compound; space group; case; functional; remark; quadrupole coupling eQVzz/h of ²³Na [MHz]; net spin on the atom (in its Voronoi cell) [electrons]
bixbyite In2O3; Ia-3; Na on In's site, charge -1, spin 1/2, on the In site with 6 O at a mean 2.18 Å, about C1 symmetry, nucleus: Na with 6 O at 2.29 to 2.48 Å, part of the defect, 2.48 Å from the atom with the most spin; PBEsol on HSE06 geometries; this charge is never the stable one; 2.70; 0.001